formula	symmetry	system	expt.	method	remark	result
Ca₂CuAl₇	No. 35	substitutional tin on the aluminum site (SnAl) (site 5 of 5), sublattice concentration 1/21	-	PBE	-	density of states within about 0.4 eV of the Fermi level 0.274 states/eV per atom
Ni5Al3	Cmmm	Cu substituting for Ni (next to 6 Al and 7 Ni), under -2% of biaxial strain in the (001) plane ({110} on the underlying tetragonal axes), 20% Cu	-	revTPSS	-	density of states within about 0.4 eV of the Fermi level 0.471 states/eV per atom
WMoCSi	No. 156	neutral tungsten vacancy (VW), 36 atoms/cell	-	r2SCAN	-	density of states within about 0.4 eV of the Fermi level 0.521 states/eV per atom
Hf4Nb2CN5	P3m1	Sn substituting for Nb (next to 3 C and 3 N), 25% Sn	-	PBEsol	-	density of states within about 0.4 eV of the Fermi level 0.273 states/eV per atom
ordered Ba₀.₅Ca₀.₅Si₂	No. 10	substitutional yttrium on the barium site (YBa), sublattice concentration 1/4	-	vdW-DF	-	density of states within about 0.4 eV of the Fermi level 0.256 states/eV per atom
CoCuSn₂	No. 164	neutral cobalt vacancy (VCo), 36 atoms/cell	-	r2SCAN	-	density of states within about 0.4 eV of the Fermi level 0.580 states/eV per atom
NbSeTe	P-6m2	neutral Se-on-Te antisite, 24-atom cell	-	PBE+D3(BJ)	doubtful	density of states within about 0.4 eV of the Fermi level 0.794 states/eV per atom
Nb₂WVO₈	No. 35	neutral oxygen vacancy (Vac_O) (site 4 of 4), 24 atoms/cell	-	PBEsol	not the ground state	density of states within about 0.4 eV of the Fermi level 0.435 states/eV per atom; spin polarisation near the Fermi level 10.65 %; net spin moment of the cell 4.5 μB; largest spin moment on one atom 1.269 μB
ZrSnTe	No. 129	neutral interstitial zirconium (Zrᵢ), 24 atoms/cell	-	RPBE	-	density of states within about 0.4 eV of the Fermi level 0.505 states/eV per atom
HfTaNbC₃	No. 107	substitutional tungsten on the niobium site (WNb), sublattice concentration 1/5	-	PBE	-	density of states within about 0.4 eV of the Fermi level 0.329 states/eV per atom
ordered Mo₀.₈₇₅W₀.₁₂₅	No. 229	-	-	rSCAN	-	density of states within about 0.4 eV of the Fermi level 0.595 states/eV per atom
Zr₃CN	No. 161	-	-	PBE	-	density of states within about 0.4 eV of the Fermi level 0.622 states/eV per atom
TiMo2PtS8	P3m1	neutral S vacancy (site 6 of 8), 36-atom cell	-	PBE+D3(BJ)	doubtful	density of states within about 0.4 eV of the Fermi level 0.378 states/eV per atom
Si₂CGe	No. 186	-	-	GFN1-xTB (tight binding)	-	density of states within about 0.4 eV of the Fermi level 0.127 states/eV per atom
Sc₂Ta₂Al₃	No. 65	neutral aluminum on the scandium site (AlSc), 28 atoms/cell	-	optB88-vdW	-	density of states within about 0.4 eV of the Fermi level 0.544 states/eV per atom
Hf₂Zr₂TiN₅	No. 166	substitutional boron on the nitrogen site (BN) (next to 3 Hf and 3 Zr), 6.67% B substitution	-	PBE	-	density of states within about 0.4 eV of the Fermi level 0.339 states/eV per atom
Pt₆SeS₅Te₆	No. 157	-	-	r2SCAN	-	density of states within about 0.4 eV of the Fermi level 0.359 states/eV per atom
Zr₃Ti₃NiAl₂	No. 38	-	-	SCAN	-	density of states within about 0.4 eV of the Fermi level 1.017 states/eV per atom
TiTaNbC₃	No. 156	-	-	WC	-	density of states within about 0.4 eV of the Fermi level 0.334 states/eV per atom
Sr2In2GaPb	P3m1	neutral Ga interstitial, 24-atom cell	-	PBE	-	density of states within about 0.4 eV of the Fermi level 0.375 states/eV per atom
elemental iron	No. 139	+3% biaxial strain in the (001) plane	unstrained Fe (γ (fcc), Fm-3m): ordered moment = 0.7 μB (for Fe, approximate, metastable γ-Fe at low temperature)	LDA	-	density of states within about 0.4 eV of the Fermi level 1.070 states/eV per atom; spin polarisation near the Fermi level 29.61 %; largest spin moment on one atom 2.175 μB
MoReS4	P-1	Se substituting for S (site 3 of 4), 1 in 16	-	PBE+D3(BJ)	doubtful: the cells may differ in a second way, such as a distortion that only some of them made, so their differences needn't come from the stated change	density of states within about 0.4 eV of the Fermi level 0.384 states/eV per atom
Co₂Ni₃Si₁₀	No. 71	-	-	PBEsol	-	density of states within about 0.4 eV of the Fermi level 0.169 states/eV per atom
NbTi₃Si₂Ge₂	No. 47	substitutional antimony on the silicon site (SbSi), 25% Sb substitution	-	PBE	-	density of states within about 0.4 eV of the Fermi level 0.574 states/eV per atom
Ge₂PbC₃	No. 156	substitutional boron on the germanium site (BGe) (site 2 of 2), sublattice concentration 1/8	-	vdW-DF-cx	-	density of states within about 0.4 eV of the Fermi level 0.091 states/eV per atom
Hf₂Ta₃C₅	No. 12	neutral tantalum vacancy (VTa) (site 2 of 2), 30 atoms/cell	-	PBEsol	-	density of states within about 0.4 eV of the Fermi level 0.220 states/eV per atom
D022 ZrAl3	I4/mmm	neutral Zr vacancy, 36-atom cell	-	r²SCAN+rVV10	-	density of states within about 0.4 eV of the Fermi level 0.348 states/eV per atom
WAl₄	No. 1	neutral tungsten on the aluminum site (WAl) (site 6 of 7), 30 atoms/cell	-	PBEsol	doubtful: it relaxed to a cell whose proportions differ from the given one's by over 8%	density of states within about 0.4 eV of the Fermi level 0.317 states/eV per atom
Ti2ZrCN2	I4mm	-	-	r2SCAN	-	density of states within about 0.4 eV of the Fermi level 0.310 states/eV per atom
Al₄Sb₃N	No. 215	-	-	MS2	doubtful	density of states within about 0.4 eV of the Fermi level 0.270 states/eV per atom
molybdenum mononitride	No. 194	substitutional tungsten on the molybdenum site (WMo) (site 1 of 2), 25% W substitution	-	revPBE	-	density of states within about 0.4 eV of the Fermi level 0.386 states/eV per atom
Al₅BN₄P₂	No. 156	substitutional arsenic on the phosphorus site (AsP) (3-fold site), sublattice concentration 1/8	-	LDA	-	density of states within about 0.4 eV of the Fermi level 0.107 states/eV per atom